DFT results

Q: What does LDA give for a neutral interstitial C atom in Mg3Y3IrCuZn [P3, trigonal] (27-atom cell)?
A: The DOS within ~0.4 eV of EF is 0.708 states/eV per atom.

Task: estimate the r2SCAN result for VCr3Ru4 [Im-3m, cubic].
Answer: DOS within ~0.4 eV of EF 1.107 states/eV per atom, spin polarization around the Fermi energy 79.81 % and maximum local spin moment 2.688 μ_B